Formula; Space group; Case; Functional; Remark; Result
Ba-Pt-Ga compound BaPtGa3; I4mm, no. 107; (101) surface plane, terminated by Ba over Ga and Pt; DFT (r2SCAN); -; work function Φ 1.87 eV
AcSF; P4/nmm, no. 129; O on the F site; hybrid DFT (HSE06); -; "(+/-) thermodynamic transition level above the valence band edge 0.84 eV; (+/-) thermodynamic transition level below the conduction band edge 2.07 eV"
Ca-Mg-Sn compound CaMg4Sn2; P42/mnm, no. 136; (110) surface plane, terminated by a half layer of Mg over Ca2Sn2; DFT (r2SCAN); -; work function Φ 3.41 eV
Y-Mg-Cu compound Y5Mg13Cu5; Cmcm, no. 63; (001) surface plane, terminated by a half layer of Mg over Mg and Mg; DFT (r2SCAN); -; outward relaxation of surface Mg atoms relative to the slab center -0.23 angstrom
silver technetium chloride (Ag2TcCl6); R-3, no. 148; -; r2SCAN+rVV10; -; calculated smallest direct gap 1.64 eV
Mg5CdO6; C2/m; Co on Mg's site, site 2a at 0 0 0; r2SCAN with HSE06 band edges; -; "unpaired electron number in the q = +2 state 1; unpaired electron number in the q = +1 state 0.00; unpaired electron number in the q = 0 state 3; unpaired electron number in the q = -1 state 2"
monoclinic HfO2; P21/c, no. 14; Lu on the Hf site neighboring interstitial F; hybrid DFT (HSE06); "Lu_Hf–F_i(+1) can rearrange into a lower defect; the host may rearrange around Lu_Hf–F_i(+1); a lower state of Lu_Hf–F_i(+1) may be missing; Lu_Hf–F_i(0) can rearrange into a lower defect; the host may rearrange around Lu_Hf–F_i(0); Lu_Hf–F_i can rearrange into a lower defect"; "(+/0) thermodynamic transition level above the valence band edge 0.54 eV; (+/0) thermodynamic transition level below the conduction band edge 5.15 eV"
BaCa2MgSi2O8; P-3, no. 147; Si vacancy; hybrid DFT (HSE06); -; "(3+/2+) thermodynamic transition level above the valence band edge 0.26 eV; (3+/2+) thermodynamic transition level below the conduction band edge 6.67 eV; (2+/+) thermodynamic transition level above the valence band edge 1.77 eV; (2+/+) thermodynamic transition level below the conduction band edge 5.16 eV; (+/0) thermodynamic transition level above the valence band edge 1.78 eV; (+/0) thermodynamic transition level below the conduction band edge 5.15 eV"
yttrium indium oxide (Y6In2O); Fm-3m, no. 225; (110) surface plane, terminated by 4 Y over Y2In2O; DFT (r2SCAN); -; work function Φ 3.03 eV
Fr3Lu(PO4)2; P-3m1; Ca on Lu's site, in the growth that favours it most; r2SCAN with HSE06 band edges; further charges may be stable; "E_form at the VBM (q = 0) 1.06 eV; E_form at the VBM (q = -1) 2.48 eV"
hexagonal La2O3; P-3m1; N on O's site next to N on O's site; hybrid DFT (HSE06); "N_O–N_O(+4) may not be converged; the host may rearrange around N_O(+2); a level of N_O–N_O may be missing"; association energy (energy cost of separating the pair) for (N_{O}-N_{O})^{4+} from N_{O}^{2+} + N_{O}^{2+} 3.74 eV
La3AgSiS7; P63, no. 173; Co on the La site; r2SCAN with HSE06 band edges; further charges may be stable; "(2+/+) thermodynamic transition level above the valence band edge 0.37 eV; (2+/+) thermodynamic transition level below the conduction band edge 2.43 eV; (+/-) thermodynamic transition level above the valence band edge 0.55 eV; (+/-) thermodynamic transition level below the conduction band edge 2.25 eV; (-/2-) thermodynamic transition level above the valence band edge 2.01 eV; (-/2-) thermodynamic transition level below the conduction band edge 0.78 eV"
Al5C3N; P63mc, no. 186; N-on-Al antisite defect, 2b site (1/3, 2/3, 0.89); DD-RSH-CAM; further charges may be stable; "(0/-) thermodynamic transition level above the valence band edge 1.72 eV; (0/-) thermodynamic transition level below the conduction band edge 0.17 eV; (-/2-) thermodynamic transition level above the valence band edge 1.79 eV; (-/2-) thermodynamic transition level below the conduction band edge 0.10 eV"
Cd3SiO5; P4/nmm, no. 129; Cr on the Cd site, 2c site (0.25, 0.25, 0.46), most favorable growth conditions for this defect; r2SCAN with HSE06 band edges; further charges may be stable; defect formation energy E^f for a mid-gap Fermi level -1.02 eV
PbTe0.486S0.514; Fm-3m; random alloy; r2SCAN+rVV10; -; formation energy -0.55 eV atom⁻¹
Na4MgTeO6; C2, no. 5; Mg-on-Na antisite defect, 2b site (0, 0.16, 0.5), under growth conditions most favorable to the defect; r2SCAN with HSE06 band edges; further charges may be stable; defect formation energy E^f for a mid-gap Fermi level -0.47 eV